When Sn3S3Se2Te (P3m1, No. 156) is calculated with rVV10, the density of states N(E) averaged over approximately E_F ± 0.2 eV is 0.211 states/eV per atom, the isotropic shear modulus μ (Hill approximation) is 14.42 GPa, the VRH Young's modulus is 37.88 GPa, the single-crystal elastic constant C11 is 83.37 GPa, the single-crystal elastic constant C12 is 33.90 GPa and the single-crystal elastic constant C13 is 19.65 GPa.